First-principles data

[r2SCAN+rVV10] CsLiSnF6 (F-43m, no. 216): calculated Eg = 6.19 eV